Computed values

DFT (PBEsol) run on In3BiPt (Cm, No. 8) (remark: doubtful: the cell and its end members may not have kept one structure) finished: energy of mixing from In3Bi2 and In3Pt2 in the P-3m1 structure = 19.72 meV/atom